Task: estimate the HSE06 result for cubic Cs2SrCdCl6 in Fm-3m.
Answer: calculated smallest valence-to-conduction band gap at the same k-point 5.627 eV

Q: What does ωB97X give for orthorhombic KSc2F7 in Cmmm?
A: The calculated smallest valence-to-conduction band gap at the same k-point is 13.89 eV.

Task: estimate the HSE06 result for GeAs2Te4 in R-3m (+2.4% biaxial strain in the (0001) plane, other dimensions held).
Answer: calculated smallest valence-to-conduction band gap at the same k-point 0.514 eV

Q: What does HSE12 give for SrSb2SnO6 in R3 (+4.5% uniaxial strain along [0001])?
A: The calculated smallest valence-to-conduction band gap at the same k-point is 4.757 eV.